Calculated properties

PdAuPb4 (I422), -1.2% biaxial strain in the (001) plane / DFT (PBE) (remark: doubtful) / E(ε) − E(0) 1.670 meV atom⁻¹
ordered Sn0.5Ge0.25Si0.25 (Pmm2), uniaxially strained by +1% along [001] / GFN1-xTB (tight binding) / E(ε) − E(0) 0.412 meV atom⁻¹ / applied uniaxial stress (σ > 0 for tension) 0.421 GPa
In2GaAs3 (P3m1), biaxial ε∥ = +4.5%, (0001) plane / PET-OMat-S+D3(BJ) (machine-learned potential) / E(ε) − E(0) 36.17 meV atom⁻¹ / half-trace of the in-plane stress tensor (compression negative) 4.494 GPa
PdPt2Ni (Pmmm), under uniaxial strain of -3.6% in the [010] direction, other dimensions fixed / PET-OMat-S (machine-learned potential) / E(ε) − E(0) 15.20 meV atom⁻¹ / applied uniaxial stress (σ > 0 for tension) -9.709 GPa
Hf3N2 (R3m), biaxial ε∥ = -0.8%, (10-10) plane / CHGNet 0.3.0 (machine-learned potential) / E(ε) − E(0) 1.178 meV atom⁻¹ / half-trace of the in-plane stress tensor (compression negative) -1.558 GPa
InAlBi2 (P-4m2), +1.6% biaxial strain in the (001) plane / DFT-LDA / E(ε) − E(0) 3.006 meV atom⁻¹ / half-trace of the in-plane stress tensor (compression negative) 0.858 GPa
TiVC2 (R-3m), -3% (11-20) biaxial strain, out-of-plane dimension fixed / DFT (PBE) (remark: doubtful) / E(ε) − E(0) 39.84 meV atom⁻¹
HfZrNbN3 (I4mm), biaxial ε∥ = +2%, (110) plane / r2SCAN meta-GGA / E(ε) − E(0) 17.01 meV atom⁻¹ / half-trace of the in-plane stress tensor (compression negative) 11.61 GPa